HSE06 hybrid DFT run on PuCs2Br2Cl4 (space group I4/mmm) finished: calculated bandgap = 2.82 eV